4H-silicon carbide, N_i-N_i associate, 4H polytype, charge -2, Cs symmetry, local vibrational mode: the 2nd highest of 6 found about its light atoms, mainly a stretch of C-N / DFT (r2SCAN) (remark: further local modes may be missing) / harmonic isotopic shift on replacing both ¹⁴N atoms of the defect with ¹⁵N -19.7 cm⁻¹ / Δν_harm (¹²C→¹³C, one C at 1.44 Å from defect N) -17.5 cm⁻¹